Calculated properties

formula & symmetry & functional & remark & formation energy [eV per atom] \\
\hline
Ru$_2$Cu$_3$Al$_5$ & C2/m, #12 & DFT-r2SCAN & doubtful: it includes the strain energy of another functional's geometry & -0.5 \\